Simulation summary

Calculations on trigonal MgCoF6 (P-31c) with DFT-HSE06 yield a maximum absolute local magnetic moment on Co (atomic-sphere integration) of 0.91 μ_B. With DFT-r2SCAN, we obtain for HfPt2Zn (Fm-3m) a formation enthalpy of -0.92 eV atom⁻¹.